DFT results

Within r2SCAN meta-GGA, the La9Al3O2 (0001) surface [P-3m1] (La3Al-terminated, with O beneath) is found to have a surface energy σ of 0.90 J/m2.